Calculations on Lu₂ZrTiO₇ (Imma, no. 74) with r²SCAN (remark: doubtful: the cell and its end members may not have kept one structure) yield an enthalpy of mixing ΔH_mix from the Fd3̄m end members Lu₂Ti₂O₇ and Lu₂Zr₂O₇ of 2.161 meV per atom.
Calculations on Lu₄Zr₃TiO₁₄ (R3̄m, no. 166) with OFR2 (remark: doubtful: it includes the strain energy of another functional's geometry) yield an enthalpy of mixing ΔH_mix from the Fd3̄m end members Lu₂Ti₂O₇ and Lu₂Zr₂O₇ of 2.878 meV per atom.